| compound | space group | theory | remark | result |
|---|---|---|---|---|
| CaFe(NO)(CN)5·4H2O | P-1, #2 | r2SCAN+rVV10 shifted to the HSE06 gap | - | refractive index n (λ → ∞) 1.70; high-frequency dielectric constant 2.88; n(589 nm) 1.73; double refraction at long wavelengths 0.176; birefringence at a wavelength of 589 nm 0.212; Abbe number (νd) 28 |
| Cl6NiPt | P-31c, #163 | r2SCAN+U+rVV10 shifted to the HSE06 gap | - | refractive index n (λ → ∞) 2.15; high-frequency dielectric constant 4.64; n(589 nm) 2.27; double refraction at long wavelengths 0.066; birefringence at a wavelength of 589 nm 0.080; Abbe number (νd) 12 |
| Ba4MgSi2N6 | Fddd | r2SCAN shifted to the HSE06 gap | - | refractive index n (λ → ∞) 2.28; high-frequency dielectric constant 5.19; n(589 nm) 2.41; double refraction at long wavelengths 0.049; birefringence at a wavelength of 589 nm 0.089; direct absorption edge (α = 1 μm⁻¹) 2.75 eV |
| Br4Cl2Cs2Pu | C2/m, #12 | r2SCAN+rVV10 shifted to the HSE06 gap | - | refractive index n (λ → ∞) 1.85; high-frequency dielectric constant 3.44; n(589 nm) 1.94; double refraction at long wavelengths 0.077; birefringence at a wavelength of 589 nm 0.122; direct absorption edge (α = 1 μm⁻¹) 2.33 eV |
| Al2LaNdO6 | Imm2, #44 | r2SCAN shifted to the HSE06 gap | - | refractive index n (λ → ∞) 2.01; high-frequency dielectric constant 4.02; n(589 nm) 2.04; double refraction at long wavelengths 0.027; birefringence at a wavelength of 589 nm 0.029; Abbe number (νd) 48 |
| C12H12Cl2N2Pt | C2/c | r2SCAN+rVV10 shifted to the HSE06 gap | - | refractive index n (λ → ∞) 1.95; high-frequency dielectric constant 3.82; n(589 nm) 2.05; double refraction at long wavelengths 0.534; birefringence at a wavelength of 589 nm 0.654; Abbe number (νd) 11 |
| Br6NaPuTl | P-31c, #163 | r2SCAN+rVV10 shifted to the HSE06 gap | - | refractive index n (λ → ∞) 1.99; high-frequency dielectric constant 3.95; n(589 nm) 1.94; double refraction at long wavelengths 0.048; birefringence at a wavelength of 589 nm 0.086; direct absorption edge (α = 1 μm⁻¹) 1.48 eV |
| Dy2O7V2 | Fd-3m, #227 | r2SCAN+U shifted to the HSE06 gap | 4f levels left out | refractive index n (λ → ∞) 2.29; high-frequency dielectric constant 5.26; n(589 nm) 2.43; direct absorption edge (α = 1 μm⁻¹) 2.70 eV; calculated absorption threshold measured from the band-gap energy 0.68 eV; direct absorption edge (α = 10 μm⁻¹) 2.77 eV |